DFT results

| Crystal | System | Method | Remark | Result |
|---|---|---|---|---|
| NH2 adsorbed on W(110), with half a layer of O in threefold hollows (2×1) | coverage 0.88 per nm², intact | rev-vdW-DF2 | not checked against measurements | electronic adsorption energy ΔE_ads, exothermic negative -3.73 eV |
| NH2 on θ = 0.25 ML O (hcp hollows, 2×2) on Ru(0001) | not dissociated, surface concentration 0.99E14 cm-2 | vdW-DF2 | not checked against measurements | electronic adsorption energy ΔE_ads, exothermic negative -2.53 eV |
| SiCl3I adsorbate on Ni-terminated δ-Ni2Si(100) (lattice axes b < a < c) | - | RPBE//rev-vdW-DF2 | the same calculation in rev-vdW-DF2 missed its lab check | adsorbate binding energy (negative = attractive) -0.21 eV; formation energy (gas-phase reference states: HCl, SiH4, HI, H2) -2.82 eV |
| O3 adsorption on fluorinated monoclinic HfO2(001), bridging F coverage 7.6 nm⁻² | not dissociated, surface concentration 0.95E14 cm-2 | RPBE-D3//r2SCAN+rVV10 | not checked against measurements; one of several forms of this termination; the surface is metastable, as it has a lower form | electronic adsorption energy ΔE_ads, exothermic negative -0.32 eV |